DFT (PBEsol) run on Mn3Sn in #194, spins ferromagnetic finished: formation energy from the elements = 0.12 eV/atom
r2SCAN+rVV10 run on HfSiC2 in #186 finished: formation energy from the elements = -0.16 eV/atom
DFT (PBE) run on osbornite (titanium mononitride) finished: formation energy from the elements = -1.74 eV/atom; vs experimental value: formation enthalpy -334 kJ/mol, or -1.73 eV/atom
PW91 run on TiMoCN in #160 (remark: doubtful: it includes the strain energy of another functional's geometry) finished: formation energy from the elements = -0.79 eV/atom